First-principles data

Formula & Symmetry & System & Theory & Result \\
\hline
Ge3Si5 & P-4m2 & Sn substituting for Si (next to 2 Ge and 2 Si), 1 in 20 & HSE06 hybrid DFT & theoretical largest energy gap near the Fermi level 0.992 eV; theoretical electronic gap between occupied and empty levels 0.992 eV \\
monoclinic KYSiSe$_2$S$_2$ & P2$_1$ & - & MACE-MPA-0 (machine-learned potential) & Voigt–Reuss–Hill shear modulus 12.03 GPa; E$_{Hill}$ 30.71 GPa; maximum zone-centre phonon frequency ω$_{max}$ of the modelled cell 509.0 cm^-1; ΔH$_{mix}$ relative to KYSiS$_4$ (P21) and KYSiSe$_4$ (P21) 0.900 meV per atom; Voigt-Reuss-Hill Poisson ratio ν$_{VRH}$ 0.276; longitudinal acoustic velocity (polycrystalline average) 3.449 km/s \\